Calculated properties

According to HISS, interstitial H in amorphous In-Hf oxide (In:Hf = 5:1) (remark: a learned potential made the glass; not checked against measurements; in r2SCAN it would probably ionise first at some sites) has a site-to-site variation (standard deviation) of the lowest single-step migration energy, H moving among metals at charge -1 of 0.42 eV. According to HSE06, Pt on Si's site next to Sb on Si's site in diamond cubic Si [Fd-3m] (charge 0, spin 1/2, about Cs symmetry, nucleus: Si with 1 Pt at 2.33 Å and 3 Si at 2.33 to 2.36 Å, 2.33 Å from the atom with the most spin) (remark: the isotropic part lacks core polarization) has an isotropic hyperfine interaction with the ²⁹Si nucleus of -123 MHz and an axial spin-dipolar term b of the ²⁹Si A-tensor (A∥ = a_iso + 2b) of -24.7 MHz.